Calculated properties

Compound  System  Theory  Remark  ¹¹B quadrupolar coupling constant C_Q [MHz]  Voronoi spin population of the atom [electrons]
h-BN  aluminum–nitrogen defect pair (Al_{B}–N_{B}), at the measured lattice, charge -1, spin 1/2, about C1 symmetry, nucleus: B with 3 N at 1.48 to 1.50 Å, with the most spin  r²SCAN on HSE06 geometries  this charge is never the stable one; a lower, rearranged state exists  1.48  0.320